{"compound": "Cs3VTe4", "space_group": "I-43m", "method": "HSE06", "computed band gap [eV]": 1.70}
{"compound": "TmNi4B", "space_group": "P6/mmm", "method": "PBE", "energy of formation [eV per atom]": -0.51}
{"compound": "SrLaFeTcO6", "space_group": "Pc", "method": "r2SCAN", "energy of formation [eV per atom]": -2.60}
{"compound": "InNaSe2", "space_group": "R-3m, rhombohedral", "method": "GW (G0W0 from r2SCAN)", "computed band gap [eV]": 2.28}
{"compound": "MnO6Pb2W", "space_group": "Fm-3m, cubic", "method": "r2SCAN+U", "largest atomic moment [μB]": 4.19, "magnetisation [T]": 0.00, "lead of parallel spins over the best other order [meV per magnetic atom]": -10}
{"compound": "Ag3TmZn2", "space_group": "C2221, orthorhombic", "method": "r2SCAN", "volume [Å³ per atom]": 17.5}
{"compound": "Li2Al3O5", "space_group": "P-3m1", "method": "r2SCAN", "energy of formation [eV per atom]": -2.90}
{"compound": "Ba2FeO6Ti", "space_group": "I4/mmm, tetragonal", "method": "r2SCAN+U", "largest atomic moment [μB]": 3.71, "magnetisation [T]": 0.37, "size of the spin polarisation at Fermi level [%]": 86, "lead of parallel spins over the best other order [meV per magnetic atom]": 13}